Task: estimate the DLPNO-CCSD(T)/CBS//B3LYP-D4 plus ωB97M-V/SMD solvation with no outer waters result for the aqueous equilibrium [Au(C2H3O2)(H2O)] + C2H3O2⁻ ⇌ [Au(C2H3O2)2]⁻ + H2O (ligand, in any protonation state: acetate) (remark: the same calculation in ωB97M-V/SMD missed its lab check; the method's mean absolute error on like measurements is 9.5 log units).
Answer: log K for binding at 25 °C 8.0

Task: estimate the r²SCAN-D4/SMD//B3LYP-D4 with 12 explicit outer waters result for the ligand substitution [Hg(C2H7NO)(H2O)3]²⁺ + C2H7NO ⇄ [Hg(C2H7NO)2]²⁺ + 3 H2O in aqueous medium (ligand, in any protonation state: ethanolamine) (remark: the same calculation in ωB97M-V/SMD missed its lab check; the method's mean absolute error on like measurements is 2.9 log units).
Answer: log K for binding at 25 °C 8.7

Q: What does r²SCAN-D4/SMD//B3LYP-D4 with 12 explicit outer waters give for the aqueous complexation reaction [Ce(H2O)8]³⁺ + NO3⁻ = [Ce(NO3)(H2O)7]²⁺ + H2O (ligand, in any protonation state: nitrate) (remark: the same calculation in ωB97M-V/SMD missed its lab check; the method's mean absolute error on like measurements is 2.9 log units; Ce's f orbital was held fixed, which can move it by several kJ/mol)?
A: The log K for binding at 25 °C is 5.0.

Task: estimate the PBE0-D3(BJ)/SMD//B3LYP-D4 with 12 explicit outer waters result for the aqueous equilibrium [Ce(H2O)8]³⁺ + C8H4O4²⁻ ⇌ [Ce(C8H4O4)(H2O)8]⁺ (ligand, in any protonation state: phthalate) (remark: the same calculation in ωB97M-V/SMD missed its lab check; the method's mean absolute error on like measurements is 3.3 log units).
Answer: log K for binding at 25 °C 6.1

Q: What does LC-ωPBE-D3(BJ)/SMD//B3LYP-D4 with no outer waters give for the reaction [Co(H2O)6]²⁺ + C5H7NO4²⁻ ⇌ [Co(C5H7NO4)(H2O)3] + 3 H2O in aqueous solution (ligand, in any protonation state: L-glutamate) (remark: the same calculation in ωB97M-V/SMD missed its lab check; the method's mean absolute error on like measurements is 10.4 log units)?
A: The log K for binding at 25 °C is 22.3.

Task: estimate the ωB97M-V/SMD//B3LYP-D4 with 12 explicit outer waters result for the aqueous complexation of [V(H2O)6]³⁺ with the dianion C2O4²⁻ yielding [V(C2O4)(H2O)4]⁺ plus 2 H2O (ligand, in any protonation state: oxalate) (remark: this method missed its lab check; the method's mean absolute error on like measurements is 2.5 log units).
Answer: log K for binding at 25 °C 8.1 and standard reaction Gibbs energy at 25 °C -46.0 kJ mol⁻¹

Q: What does DLPNO-CCSD(T)/CBS//B3LYP-D4 plus ωB97M-V/SMD solvation with no outer waters give for the aqueous-phase substitution reaction [Cu(NH2OH)2(H2O)]⁺ + NH2OH → [Cu(NH2OH)3]⁺ + H2O (ligand, in any protonation state: hydroxylamine) (remark: the same calculation in ωB97M-V/SMD missed its lab check; the method's mean absolute error on like measurements is 9.5 log units)?
A: The log K for binding at 25 °C is -0.1.

Q: What does PBE0-D3(BJ)/SMD//B3LYP-D4 with no outer waters give for the aqueous equilibrium [Rh(H2O)6]³⁺ + C2H3N3 ⇌ [Rh(C2H3N3)(H2O)5]³⁺ + H2O (ligand, in any protonation state: 1,2,4-triazole) (remark: the same calculation in ωB97M-V/SMD missed its lab check; the method's mean absolute error on like measurements is 10.0 log units)?
A: The log K for binding at 25 °C is 11.6.

Task: estimate the LC-ωPBE-D3(BJ)/SMD//B3LYP-D4 with no outer waters result for the ligand substitution [Sn(NH3)(H2O)4]²⁺ + NH3 ⇄ [Sn(NH3)2(H2O)2]²⁺ + 2 H2O in aqueous medium (remark: the same calculation in ωB97M-V/SMD missed its lab check; the method's mean absolute error on like measurements is 10.4 log units).
Answer: log K for binding at 25 °C 8.0

Task: estimate the PBE0-D3(BJ)/SMD//B3LYP-D4 with 12 explicit outer waters result for the anation of [NiBr(H2O)5]⁺ by Br⁻ to yield [NiBr2(H2O)4] and H2O in aqueous medium (remark: the same calculation in ωB97M-V/SMD missed its lab check; the method's mean absolute error on like measurements is 3.3 log units).
Answer: log K for binding at 25 °C -1.7

Q: What does ωB97M-V/C-PCM//B3LYP-D4 with no outer waters give for the aqueous-phase ligand exchange [Sc(C6H4O2)(H2O)4]⁺ + C6H4O2²⁻ → [Sc(C6H4O2)2(H2O)2]⁻ + 2 H2O (ligand, in any protonation state: catecholate) (remark: the same calculation in ωB97M-V/SMD missed its lab check)?
A: The log K for binding at 25 °C is 37.4.

Q: What does ωB97M-V/C-PCM//B3LYP-D4 with no outer waters give for the complex formation step Hg(H2O)6²⁺ + Br⁻ ⇄ HgBr(H2O)4⁺ + 2 H2O in aqueous medium (remark: the same calculation in ωB97M-V/SMD missed its lab check)?
A: The log K for binding at 25 °C is 16.4.

Task: estimate the PBE0-D3(BJ)/SMD//B3LYP-D4 with 12 explicit outer waters result for the aqueous equilibrium [Cu(NH2OH)2(H2O)4]²⁺ + NH2OH ⇌ [Cu(NH2OH)3(H2O)3]²⁺ + H2O (ligand, in any protonation state: hydroxylamine) (remark: the same calculation in ωB97M-V/SMD missed its lab check; the method's mean absolute error on like measurements is 3.3 log units).
Answer: log K for binding at 25 °C 4.6

Q: What does r²SCAN-D4/SMD//B3LYP-D4 with 12 explicit outer waters give for the aqueous equilibrium [Ce(H2O)8]³⁺ + C6H6NO6³⁻ ⇌ [Ce(C6H6NO6)(H2O)5] + 3 H2O (ligand, in any protonation state: nitrilotriacetate) (remark: the same calculation in ωB97M-V/SMD missed its lab check; the method's mean absolute error on like measurements is 2.9 log units; Ce's f orbital was held fixed, which can move it by several kJ/mol)?
A: The log K for binding at 25 °C is 17.1.

Q: What does ωB97M-V/C-PCM//B3LYP-D4 with no outer waters give for the aqueous reaction [Ba(H2O)9]2+ + C2H4O7P24- ⇄ [Ba(C2H4O7P2)(H2O)4]2- + 5 H2O (ligand, in any protonation state: 1-hydroxyethane-1,1-diphosphonate) (remark: the same calculation in ωB97M-V/SMD missed its lab check)?
A: The log K for binding at 25 °C is 25.8.

Task: estimate the ωB97M-V/SMD//B3LYP-D4 with 12 explicit outer waters result for the aqueous complexation reaction [Mo(H2O)6]³⁺ + H3SiO4⁻ = [Mo(H3SiO4)(H2O)5]²⁺ + H2O (ligand, in any protonation state: silicate) (remark: this method missed its lab check; the method's mean absolute error on like measurements is 2.5 log units).
Answer: log K for binding at 25 °C 6.3 and standard reaction Gibbs energy at 25 °C -36.0 kJ mol⁻¹